First-principles data

Sc6As2Te3Se (P-1), P substituting for Te (site 1 of 2), 1 in 9 by r²SCAN -> density of electronic states g(E) within roughly 0.4 eV on either side of the Fermi level 0.480 states/eV per atom
TiCoSi (P-62m, #189), Cd on the Ti site (CdTi), substitution level 1/9 by r2SCAN+SOC (remark: doubtful: the average over energy may be far from the value at the Fermi level itself, and can even change the other way) -> density of electronic states g(E) within roughly 0.4 eV on either side of the Fermi level 0.646 states/eV per atom
Hf3NbMn8 (P3m1, #156) by HSE06 -> density of electronic states g(E) within roughly 0.4 eV on either side of the Fermi level 0.340 states/eV per atom, spin polarisation near the Fermi level 3.16 %, largest atomic spin magnetic moment 3.324 μ_B
Zr3TiB2 (Cm, #8) by optB88-vdW -> density of electronic states g(E) within roughly 0.4 eV on either side of the Fermi level 0.831 states/eV per atom, mixing energy relative to Zr2B and Ti2B in the C2/m structure 34.68 meV/atom
Au4InBiSb2 (I4/mmm, #139), Pb on the Bi site (PbBi), substitution level 1/4 by r²SCAN -> density of electronic states g(E) within roughly 0.4 eV on either side of the Fermi level 0.434 states/eV per atom
Ca4AuZn (P4/mmm, #123), neutral Ar at an interstitial site (Ar_{i}), calculated in a cell of 24 atoms by r2SCAN+D3(BJ) -> density of electronic states g(E) within roughly 0.4 eV on either side of the Fermi level 0.695 states/eV per atom
CaYPd5Ge2 (P4/mmm), Al substituting for Ge, 1 in 8 by OFR2 -> density of electronic states g(E) within roughly 0.4 eV on either side of the Fermi level 0.483 states/eV per atom
La2Au (Pnma, #62), Ag on the Au site (AgAu), substitution level 1/8 by HISS -> density of electronic states g(E) within roughly 0.4 eV on either side of the Fermi level 0.722 states/eV per atom
RhNi2Zn3 (P4/mmm, #123) by PBEsol -> density of electronic states g(E) within roughly 0.4 eV on either side of the Fermi level 0.415 states/eV per atom
NbVAl2 (P4/mmm, #123), neutral vacant Al site (Va_{Al}), calculated in a cell of 32 atoms by r²SCAN -> density of electronic states g(E) within roughly 0.4 eV on either side of the Fermi level 0.663 states/eV per atom
MgY2Al (P4/mmm, #123), Zn on the Al site (ZnAl), substitution level 1/8 by PBEsol -> density of electronic states g(E) within roughly 0.4 eV on either side of the Fermi level 0.766 states/eV per atom
Mg3In (P63/mmc, #194), Pb on the In site (PbIn), substitution level 1/12 by OFR2 -> density of electronic states g(E) within roughly 0.4 eV on either side of the Fermi level 0.431 states/eV per atom
Sc2Zr2BiAs (I4mm, #107), neutral Zr-on-Sc antisite defect (ZrSc) (9-fold site), calculated in a cell of 30 atoms by PBEsol -> density of electronic states g(E) within roughly 0.4 eV on either side of the Fermi level 0.799 states/eV per atom
MoV3Se8 (Pm, #6), neutral B at an interstitial site (B_{i}), calculated in a cell of 24 atoms by SOGGA -> density of electronic states g(E) within roughly 0.4 eV on either side of the Fermi level 0.517 states/eV per atom, spin polarisation near the Fermi level -0.85 %, net spin magnetic moment per cell 0.112 μ_B, largest atomic spin magnetic moment 0.037 μ_B
Mg2AgPd3Al4 (P1) by PBEsol -> density of electronic states g(E) within roughly 0.4 eV on either side of the Fermi level 0.324 states/eV per atom, mixing energy relative to MgAg2Al2 and MgPd2Al2 in the C2/m structure -8.215 meV/atom
Mg2YAu (F-43m, #216), neutral Mg-on-Y antisite defect (MgY), calculated in a cell of 32 atoms by HSE06 -> density of electronic states g(E) within roughly 0.4 eV on either side of the Fermi level 0.395 states/eV per atom
B2 TiRu (Pm-3m, #221), Be on the Ru site (BeRu), substitution level 1/16 by vdW-DF3-opt1 -> density of electronic states g(E) within roughly 0.4 eV on either side of the Fermi level 0.349 states/eV per atom
RhPt (P4/nmm, #129) by r²SCAN -> density of electronic states g(E) within roughly 0.4 eV on either side of the Fermi level 1.433 states/eV per atom
MgLaRh4 (F-43m, #216), neutral Rh-on-Mg antisite defect (RhMg), calculated in a cell of 24 atoms by PBEsol -> density of electronic states g(E) within roughly 0.4 eV on either side of the Fermi level 1.187 states/eV per atom
Ti4VAl2C3 (R3m, #160), neutral vacant Ti site (Va_{Ti}) (site 3 of 4), calculated in a cell of 40 atoms by vdW-DF2 -> density of electronic states g(E) within roughly 0.4 eV on either side of the Fermi level 0.426 states/eV per atom
CoAg (P-3m1), Au substituting for Ag, 1 in 18 by r²SCAN (remark: doubtful: the cells may differ in a second way, such as a distortion that only some of them made, so their differences needn't come from the stated change) -> density of electronic states g(E) within roughly 0.4 eV on either side of the Fermi level 0.614 states/eV per atom, spin polarisation near the Fermi level -57.41 %, net spin magnetic moment per cell 33.83 μ_B, largest atomic spin magnetic moment 2.063 μ_B
MgMoPt6 (P4/mmm, #123), Cd on the Mg site (CdMg), substitution level 1/4 by OFR2 -> density of electronic states g(E) within roughly 0.4 eV on either side of the Fermi level 0.693 states/eV per atom
Pt5NiAl9 (P3m1, #156) by EV93 -> density of electronic states g(E) within roughly 0.4 eV on either side of the Fermi level 0.207 states/eV per atom
Ti3Pd5 (P4/mmm, #123), Cd on the Pd site (CdPd) (next to 2 Pd and 8 Ti), substitution level 1/20 by HSE06 -> density of electronic states g(E) within roughly 0.4 eV on either side of the Fermi level 0.465 states/eV per atom
Li2CaY3S6 (C2/m, #12) by HSE06 -> density of electronic states g(E) within roughly 0.4 eV on either side of the Fermi level 0.203 states/eV per atom, VRH shear modulus G 39.51 GPa, E_VRH 97.23 GPa, highest Γ-point phonon frequency of the simulation cell 303.6 cm-1, mixing energy relative to CaYS2 and LiYS2 in the R-3m structure -0.518 meV/atom, VRH Poisson's ratio 0.230
6H-BaFeO3 (P63/mmc, #194), As on the Fe site (AsFe) (site 2 of 2), substitution level 1/6 by BEEF-vdW -> density of electronic states g(E) within roughly 0.4 eV on either side of the Fermi level 0.222 states/eV per atom, spin polarisation near the Fermi level -90.74 %, net spin magnetic moment per cell 17 μ_B, largest atomic spin magnetic moment 3.712 μ_B
Ti2NbSi2 (P4/mbm), neutral Si vacancy, 30-atom cell by HISS -> density of electronic states g(E) within roughly 0.4 eV on either side of the Fermi level 0.416 states/eV per atom
AgCu2I4 (P-42m, #111), Cd on the Cu site (CdCu), substitution level 1/8 by GFN1-xTB (tight binding) -> density of electronic states g(E) within roughly 0.4 eV on either side of the Fermi level 1.262 states/eV per atom
Zr5Te4 (I4/m, #87), Fe on the Zr site (FeZr) (12-fold site), substitution level 1/15 by PBEsol -> density of electronic states g(E) within roughly 0.4 eV on either side of the Fermi level 0.583 states/eV per atom, spin polarisation near the Fermi level -0.35 %, net spin magnetic moment per cell 2.126 μ_B, largest atomic spin magnetic moment 2.474 μ_B
Ba2Au5As3 (P-4m2), neutral Kr interstitial, 30-atom cell by HSE06 -> density of electronic states g(E) within roughly 0.4 eV on either side of the Fermi level 0.232 states/eV per atom
MgRuFeP2 (I-4m2, #119), neutral Fe-on-Mg antisite defect (FeMg), calculated in a cell of 25 atoms by r²SCAN (remark: doubtful) -> density of electronic states g(E) within roughly 0.4 eV on either side of the Fermi level 0.462 states/eV per atom, spin polarisation near the Fermi level -10.32 %, net spin magnetic moment per cell 5.355 μ_B, largest atomic spin magnetic moment 3.384 μ_B
Hf6InN (R-3), As substituting for N, 1 in 4 by LDA -> density of electronic states g(E) within roughly 0.4 eV on either side of the Fermi level 0.893 states/eV per atom